optB88-vdW run on AuBa₈N₂ in C2/m (remark: doubtful: it includes the strain energy of another functional's geometry) finished: E_f = -0.4 eV atom⁻¹
HSE06 run on Ag2MnGeS4 in I-4, neutral Cu interstitial, 32-atom cell finished: calculated widest gap in the density of states around EF = 1.424 eV, calculated gap between the highest occupied and lowest unoccupied levels = 0.000 eV
OFR2 run on Ga₂CoIr₂FeHf₂ in P4̄m2 (remark: doubtful: it includes the strain energy of another functional's geometry) finished: E_f = -0.6 eV atom⁻¹
SevenNet-l3i5 (machine-learned potential) run on Y₄CSn₂ in I4/mmm (remark: without LO-TO splitting) finished: top zone-centre optical mode = 421 cm^-1
r2SCAN run on CaRbCl₃(100) surface in I4/mcm, slab thickness = 14.7 Å finished: γ_surf = 0.3 J/m^2
r2SCAN run on AuYSi(112̄0) surface in P6₃mc, slab thickness = 10.6 Å finished: density of electronic states g(E) within roughly 0.2 eV on either side of the Fermi level = 0.293 states/eV per atom
r2SCAN run on orthorhombic SnSrO₃ in Pnma, Ta substituting for Sn, 1/8 substitution finished: lattice parameter a = 5.760 Å, b = 8.121 Å, lattice parameter c = 5.744 Å, mean dopant–neighbour distance over the 6 closest atoms = 1.993 Å, per-atom volume change ΔV/V0 = 1.350 %
r2SCAN run on Bi₂Zn₂Ba in I4/mmm, neutral missing Bi atom, 25-atom supercell, referenced to the pure elements finished: ΔEf = 1.0 eV
HSE06 run on NbTa₂TiC₄ in P4/mmm, neutral Ti-on-Ta antisite, calculated in a cell of 32 atoms finished: density of electronic states g(E) within roughly 0.4 eV on either side of the Fermi level = 0.256 states/eV per atom
r2SCAN run on RhIr₅ in Amm2, Pd substituting for Rh, 1/6 substitution finished: lattice parameter a = 4.415 Å, b = 2.728 Å, lattice parameter c = 14.15 Å, mean dopant–neighbour distance over the 12 closest atoms = 2.735 Å, per-atom volume change ΔV/V0 = 0.200 %
AK13 run on Hf₂BiNaO₆ in C2/m, Nb substituting for Hf, 1/6 substitution finished: net spin magnetisation per cell = 1 μ_B
HISS run on TiV₂O₅(001) surface in Cmcm, slab thickness = 14.6 Å finished: calculated band gap Eg = 3.1 eV